| formula | case | functional | remark | XPS chemical shift of Co 2p3/2 from the substrate component [eV] |
|---|---|---|---|---|
| Co(0001) (clean surface) | surface Co atom (bonded to 9 Co, and to O and C of the adsorbate; 0.1 Å above the adsorbate-free surface's top heavy atom; one of 3 alike) beside intact adsorbed W(CO)6, coverage 1.19 per nm² | PBEsol ΔSCF on r²SCAN+rVV10 geometries | its lab check passed, but had no case like this; at best metastable, as a reacted form is lower; about the mean of a spin-split line | -0.19 |